{"compound": "Mn at the [1-10] Σ11 (113) symmetric tilt grain boundary in bcc Mo", "system": "substituting for Mo 2.0 Å from the boundary plane, one solute atom per 0.99 nm²", "method": "r2SCAN", "remark": "this method missed its lab check", "impurity segregation energy with respect to the substitutional position in bulk Mo (negative = attractive) [eV]": -0.13}